Computed values

When the (0001) face of InGaO3 [R-3] (14.1 Å thick layer) is calculated with PBE0@PBE, the calculated minimum direct band gap is 4.064 eV. When bulk InGaO3 (β-Ga2O3 type, C2/m) is measured, the band gap is 3.3 eV (approximate).